Calculated properties

transition-state theory on r2SCAN+rVV10 (no better than guessing on published processes) predicts that the initial uptake of bis(cyclopentadienyl)dimethylhafnium after the inhibitor bis(dimethylamino)dimethylsilane (100 Pa; a layer with a one-molecule gap in each cell wherever it stays) on clean W(110) vs. amorphous SiO2 with 4.1 OH/nm² (precursor at 10 Pa) (remark: this method missed its lab check on sticking probabilities; first steps on ideal surfaces, not a film's selectivity; one patch of a glass that a learned potential made; the limits are for a further step that takes 1 s or no time; the slab has a lower form; this approach missed its lab check on selectivity; uptake on SiO2 is rough; uptake on W(110) is rough) has a lower limit of log10 of the uptake-rate ratio W(110)/SiO2 at 250 °C of 1.4, a lower limit of log10 of the uptake-rate ratio W(110)/SiO2 at 350 °C of -1.2, an upper limit of the common logarithm of the uptake rate on W(110) divided by that on SiO2, 250 °C of 6.1 and an upper limit of the common logarithm of the uptake rate on W(110) divided by that on SiO2, 350 °C of 6.0.